Simulation summary

With HSE06 hybrid DFT, we obtain for CuGe2P3 (Cm) (remark: doubtful) a calculated band gap of 0.46 eV. Experiment gives CuGe2P3 (phase not stated) a band gap of 0.9 eV (298 K).

With PET-MAD-S 1.6 (machine-learned potential), we obtain for TiPt4Al (Cmmm) (remark: without LO-TO splitting) a highest-frequency Γ mode without LO–TO splitting of 362 cm⁻¹.